With hybrid DFT (HSE06), we obtain for the fluorine–molybdenum complex (F_i–Mo_In) in bixbyite In2O3 (charge +1, spin 1/2, on the In site with 6 O at a mean 2.19 Å, about C1 symmetry, nucleus: In with 6 O at 2.16 to 2.25 Å, 3.42 Å from the atom with the most spin) a C_Q(¹¹⁵In) of 172 MHz, a η_Q of 0.25, a site spin magnetisation (Voronoi-cell integration) of 0.006 electrons, an atomic s spin population ρ_s (PAW sphere) of 0.005 electrons and a PAW-sphere p spin population of the atom of 0.002 electrons.

With r2SCAN on HSE06 geometries, we obtain for the fluorine–lithium complex (F_i–Li_Zn) in indium gallium zinc oxide InGaZnO4 (space group P2/m) (Ga and Zn ordered in rows, charge +1, spin 3/2, about C1 symmetry, nucleus: In with 6 O at 2.15 to 2.25 Å, 5.08 Å from the atom with the most spin) a C_Q(¹¹⁵In) of 188 MHz and a site spin magnetisation (Voronoi-cell integration) of -0.001 electrons.